[GGA-PBEsol] Ag2Na (space group Fd-3m), neutral interstitial nitrogen atom (N_i), Na-rich case, periodic cell with 24 atoms: formation energy = 2.56 eV
[GGA-PBE] inverse spinel Ga2MgO4 (space group Imma), neutral missing oxygen atom (v_O) (next to 3 Ga and 1 Mg), supercell size: 28 atoms, reference: pure elements (remark: doubtful: it includes the strain energy of another functional's geometry): formation energy = 4.66 eV
[RPBE] Mo3WS8 (space group P-6m2), neutral interstitial lithium atom (Li_i), supercell size: 48 atoms, reference: pure elements (remark: doubtful: it includes the strain energy of another functional's geometry): formation energy = -0.03 eV
[GGA-PBE] In3P2As (space group P3m1), neutral In vacancy (next to 3 As and 1 P), 24-atom cell, from the pure elements (remark: doubtful: it includes the strain energy of another functional's geometry): formation energy = 2.24 eV
[PET-OMat-S (machine-learned potential)] TaMoC2 (space group P-6m2), neutral Mo vacancy, 36-atom cell, from the pure elements: formation energy = 6.41 eV
[GGA-PBE] Ge3N4 (space group P31c), neutral O interstitial, 28-atom cell, N-rich: formation energy = 1.08 eV
[r²SCAN] Mn2BaSb2 (space group I4/mmm), neutral missing antimony atom (v_Sb), supercell size: 25 atoms, reference: pure elements: formation energy = 2.97 eV
[PET-OMat-S (machine-learned potential)] NiFe (space group R-3m), neutral Ni vacancy, 32-atom cell, Ni-rich: formation energy = 1.91 eV
[PET-OMat-S (machine-learned potential)] calcite-type GaBO3 (space group R-3c), neutral missing gallium atom (v_Ga), supercell size: 40 atoms, reference: pure elements: formation energy = 9.27 eV
[GGA-PBE] Al3PAsSb (space group P3m1), neutral missing aluminum atom (v_Al) (next to 1 As and 3 Sb), supercell size: 24 atoms, reference: pure elements (remark: doubtful): formation energy = 1.93 eV
[LDA] ZnMgO2 (space group R-3m), neutral missing zinc atom (v_Zn), supercell size: 28 atoms, reference: pure elements (remark: doubtful: it includes the strain energy of another functional's geometry): formation energy = 5.24 eV
[PW91] NbTaC2 (space group P-3m1), neutral interstitial nitrogen atom (N_i), supercell size: 32 atoms, reference: pure elements (remark: doubtful: it includes the strain energy of another functional's geometry): formation energy = 2.66 eV
[SevenNet-l3i5 (machine-learned potential)] hexagonal Laves phase Ru2Sc, neutral missing ruthenium atom (v_Ru) (site 2 of 2), Ru-rich case, periodic cell with 36 atoms: formation energy = 1.61 eV
[MACE-MPA-0 (machine-learned potential)] NbSi2 (space group P3_212), neutral missing niobium atom (v_Nb), Nb-rich case, periodic cell with 27 atoms: formation energy = 3.55 eV
[SevenNet-0 (machine-learned potential)] Zr2GeSiO8 (space group I-4), neutral germanium-on-zirconium antisite defect (Ge_Zr) (site 2 of 2), supercell size: 24 atoms, reference: pure elements: formation energy = 7.87 eV
[PET-OMAD-S (machine-learned potential)] Al2SrSi2 (space group P-3m1), neutral interstitial nitrogen atom (N_i), supercell size: 45 atoms, reference: pure elements: formation energy = -0.25 eV
[SCAN] CaMg2 (space group P63/mmc), neutral Mg-on-Ca antisite, 36-atom cell, Mg-rich (remark: doubtful: it includes the strain energy of another functional's geometry): formation energy = 0.24 eV
[PET-OMat-S (machine-learned potential)] BiSb3Te6, neutral missing antimony atom (v_Sb) (site 2 of 3) in a sheet, supercell size: 20 atoms, reference: pure elements: formation energy = 2.11 eV
[GGA-PBEsol] half-Heusler NiLuSb (space group F-43m), neutral missing antimony atom (v_Sb), supercell size: 24 atoms, reference: pure elements: formation energy = 4.59 eV
[SevenNet-l3i5 (machine-learned potential)] Ga2PdLi (space group Fm-3m), neutral missing lithium atom (v_Li), supercell size: 32 atoms, reference: pure elements: formation energy = 0.25 eV
[GGA-PBEsol] ZrTiN2 (space group R-3m), neutral Zr-on-Ti antisite, 28-atom cell, from the pure elements: formation energy = 0.12 eV
[LDA] α-MgSO4, neutral missing sulfur atom (v_S), supercell size: 36 atoms, reference: pure elements (remark: doubtful: it includes the strain energy of another functional's geometry): formation energy = 9.51 eV
[GGA-PBE] VNb2TaC3 (space group R3m), neutral missing niobium atom (Va_Nb) (3-fold site), supercell size: 28 atoms, reference: pure elements: formation energy = 3.89 eV
[GGA-PBE] Pt (space group Fm-3m), neutral B interstitial, 27-atom cell, from the pure elements: formation energy = -0.11 eV
[SevenNet-0 (machine-learned potential)] GaIn2Te3 (space group P-3m1), neutral interstitial hydrogen atom (H_i), supercell size: 24 atoms, reference: pure elements: formation energy = 0.45 eV
[r2SCAN+D3(BJ)] Ga2Al2PAs3 (space group P-4m2), neutral Al-on-As antisite (next to 2 Al and 2 Ga), under +0.5% of biaxial strain in the (001) plane (on the ordered crystal's own axes), 32-atom cell, from the pure elements (remark: doubtful: it includes the strain energy of another functional's geometry): formation energy = 3.46 eV
[GGA-PBEsol] GaAlO3 (space group R-3), neutral Al-on-Ga antisite, 40-atom cell, from the pure elements: formation energy = -2.90 eV
[r²SCAN] SnZnPd2La2 (space group Pc), neutral lanthanum-on-zinc antisite defect (La_Zn), supercell size: 24 atoms, reference: pure elements (remark: doubtful: it includes the strain energy of another functional's geometry): formation energy = 1.06 eV
[MACE-MPA-0+D3(BJ) (machine-learned potential)] MgI2O6 (space group P3), neutral interstitial lithium atom (Li_i), supercell size: 27 atoms, reference: pure elements: formation energy = -3.35 eV
[PBE+D3(BJ)] Al3InN4 (space group P3m1), neutral missing indium atom (v_In), supercell size: 32 atoms, reference: pure elements (remark: doubtful: it includes the strain energy of another functional's geometry): formation energy = 5.47 eV
[rev-vdW-DF2] PtTe (space group R-3m), neutral tellurium-on-platinum antisite defect (Te_Pt), Pt-rich case, periodic cell with 28 atoms (remark: doubtful): formation energy = 1.74 eV
[MACE-MPA-0 (machine-learned potential)] Mg2SSe (space group R3m), neutral missing sulfur atom (v_S) (site 2 of 2), supercell size: 32 atoms, reference: pure elements: formation energy = 4.76 eV